Simulation summary

Task: estimate the MACE-MPA-0 (machine-learned potential) result for VNiSi (Pnma) (+2.4% uniaxial deformation along [001], cell otherwise fixed).
Answer: energy relative to the unstrained cell 6.425 meV/atom and uniaxial stress, positive in tension 6.843 GPa

Task: estimate the r²SCAN result for In4N2AsSb (P-4m2).
Answer: extinction coefficient at 589 nm 0.815, refractive index at 193 nm 2.003 and extinction coefficient at 193 nm 2.129

Task: estimate the r²SCAN result for YLu2Sc3Pd6 (Immm) (+0.5% strain applied along the [001] axis).
Answer: longest distance from Y to its first shell of neighbours 2.969 Å and mean transverse strain -0.170 %

Q: What does r²SCAN give for Cd3BeS2Te2 (Pm) (biaxial ε∥ = +0.75%, (001) plane)?
A: The hole mass (harmonic mean over directions) is 0.302 m_e, the energy relative to the unstrained cell is 0.712 meV/atom and the mean in-plane stress, positive in tension is 0.696 GPa.